Simulation summary

Compound & Space group & System & Theory & Remark & Result \\
\hline
hexagonal nickel nitride & - & biaxially strained by +2% in the (0001) plane, cell otherwise fixed & PBE & - & density of states within about 0.2 eV of the Fermi level 0.633 states/eV per atom; energy relative to the unstrained cell 9.783 meV/atom; mean in-plane stress, positive in tension 7.656 GPa \\
Ca1 Pd5 & P6/mmm & cell parameters taken from SrPd$_5$ & PBEsol & - & density of states within about 0.2 eV of the Fermi level 0.866 states/eV per atom \\
Au1 Bi4 & Ccce & - & LDA & - & density of states within about 0.2 eV of the Fermi level 0.389 states/eV per atom \\
Ag1 Au2 Ni1 & F$\bar{4}$3m & - & optB88-vdW & doubtful & density of states within about 0.2 eV of the Fermi level 0.518 states/eV per atom \\
ordered PtGe$_{0.5}$Si$_{0.5}$ & Pmc2$_1$ & -4.5% [010] uniaxial strain, lateral dimensions fixed & PBE & - & density of states within about 0.2 eV of the Fermi level 0.231 states/eV per atom; energy relative to the unstrained cell 26.28 meV/atom; uniaxial stress, positive in tension -12.03 GPa \\
Al3 Cu1 & Pm$\bar{3}$m & - & WC & doubtful & density of states within about 0.2 eV of the Fermi level 0.355 states/eV per atom; mean Fermi velocity 12.29 10⁵ m/s \\
Ag1 C1 Zr2 & P6$_3$/mmc & (0001)-plane biaxial strain: -0.5% & PBEsol & - & density of states within about 0.2 eV of the Fermi level 0.787 states/eV per atom; energy relative to the unstrained cell 0.659 meV/atom; mean in-plane stress, positive in tension -1.352 GPa \\
As2 Ba1 Hg2 & I4/mmm & - & LAK & - & density of states within about 0.2 eV of the Fermi level 0.303 states/eV per atom \\